compound & space group & system & functional & remark & electron work function [eV] & measured \\
\hline
MgGa & P-6m2 & (11-20) surface, 9.5 Å film & HSE12 & doubtful & 3.32 & - \\
La2PTe(11-20) surface & R3m & 17.0 Å film & r²SCAN & - & 2.77 & - \\
Ta3Se4 & P63/m & (0001) surface, 8.5 Å film & r²SCAN & - & 4.26 & - \\
Rh5Zn & - & (101) film, about 10 Å thick ({331} on the underlying cubic axes), with Pt for the outermost Rh & SOGGA & - & 4.97 & - \\
MgZn2Zr(110) surface & Fm-3m & 16.1 Å film & GAM & - & 4.13 & - \\
Ti3Ir2In3 & P-62m & (10-10) surface, 19.0 Å film & r²SCAN & - & 4.17 & - \\
InPt5(010) surface & Cmmm & 11.9 Å film & r2SCAN+D3(BJ)+SOC & - & 5.52 & - \\
Rh5Sn(010) surface & Cmmm & 11.6 Å film & r²SCAN & - & 4.87 & - \\
BaPtGe3 & I4mm & (100) surface, 9.1 Å film & BEEF-vdW & - & 3.91 & - \\
FeGa3Mg2(10-10) surface & P6_3/mmc & 9.0 Å film & GGA-PBEsol & - & 3.79 & - \\
Au5Cu4Mg(101) surface & P4/mmm & 12.4 Å film & MS-PBEl & - & 4.41 & - \\
rutile vanadium(IV) oxide(110) surface & - & 12.8 Å film & DFT-LDA & - & 5.83 & VO2 (P21/c): work function 4.81 eV \\
AuMg2Rh(110) surface & P4/mmm & 13.7 Å film & r²SCAN & - & 4.35 & - \\
C2InSnTi4(11-20) surface & P-6m2 & 6.2 Å film & r²SCAN & - & 3.63 & - \\
PdPt2Te6 & - & (11-20) film, about 10 Å thick ({10-10} on the underlying hexagonal axes), with Se for the outermost Te & GGA-PBEsol & - & 5.30 & - \\
Nb5V & C2/m & (110) surface, 9.2 Å film & r2SCAN+SOC & - & 3.58 & - \\